First-principles data

| Formula | Space group | System | Theory | Result |
|---|---|---|---|---|
| SiC | P63mc | Ga on Si's site at the C core of the Frank partial of vacancy type, 4H polytype, Burgers vector 1/4[0001], line along ⟨11-20⟩, fault plane (0001), lowest core structure found, one defect per 12.3 Å of line | r2SCAN meta-GGA | distance from Ga to its nearest atom (in the bulk, charge -1) 2.00 Å; Löwdin charge of Ga (in the bulk, charge -1) 0.53 e |
| cubic tantalum (Ta) | Im-3m | Ga_Ta at the 1/2⟨111⟩ edge dislocation, Burgers vector b = 1/2⟨111⟩, ξ = ⟨112⟩, glide on (110), linear defect density of 1 per 8.0 Å | DFT (PBEsol) | distance from Ga to its nearest atom (in the bulk) 2.85 Å; Löwdin charge of Ga (in the bulk) -0.78 e |